{"formula": "reaction Cu(P(CH3)3)(Cp)* → Cu(P(CH3)3)* + (Cp)* on Al-terminated θ-CuAl2(001) precovered with 6.6 CH3 per nm²", "case": "1.83 nm² cell", "xc": "rev-vdW-DF2", "remark": "the saddle has no imaginary mode on a rigid slab; the surface itself rearranges; the layer rearranges into a higher form than its reference, and a lower one may exist", "Cu-C distance in the transition state (breaking bond) [Å]": 2.63, "net Bader charge on the adsorbate in the transition state [e]": -2.22, "zero-point correction to the forward barrier [eV]": -0.03}